compound; symmetry; case; method; remark; result
ZrAl₃; I4/mmm; titanium incorporated on the aluminum sublattice (Ti_Al), Al 4c site, D0_23 structure; PBEsol; it's magnetic in only some functionals; Ti defect site moment along the supercell's total magnetic moment 0.00 Bohr magnetons
Sb on In's site beside a vacancy of Se in free-standing monolayer InSe; -; -; dielectric-dependent range-separated hybrid r2SCAN; such values missed their lab check; "transition level ε(+2/+1) measured from the VBM 0.77 eV; transition level ε(+2/+1) measured down from the CBM 2.41 eV; ε(+2/+1) vs. vacuum -6.18 eV; transition level ε(+1/0) measured from the VBM 1.12 eV; transition level ε(+1/0) measured down from the CBM 2.06 eV; ε(+1/0) vs. vacuum -5.83 eV"
H-covered Ge(001)-2×1, strained by −1.5% in its plane; -; "reaction H* + H* → H2(g) (recombinative desorption; both atoms leave one Ge atom) with both atoms from the first of two neighbouring top atoms that aren't dimerised (GeH-H and GeH-H), periodic surface cell, 2.48 nm²"; ωB97M-V//r2SCAN+rVV10; not checked against measurements; "energy of reaction to the separated products 1.09 eV; ΔEr to the adsorbed product state, prior to desorption 1.18 eV"
bimolecular surface reaction of Al(CH₃)₂ and RuCl₄ adsorbates to Al(CH₃)₂Cl and RuCl₃ adsorbates on the (0001) face of ruthenium; -; -; optB88-vdW//rev-vdW-DF2; this method puts whole depositions too far uphill; reaction energy for separately adsorbed reactants and products 0.39 eV